TiCr2Pt9 (P4/mmm); r2SCAN; magnetic moment: 0.50 μB per atom
Mn2HgS2Te (I-4m2); HSE06 (remark: not the ground state); magnetic moment: 1.67 μB per atom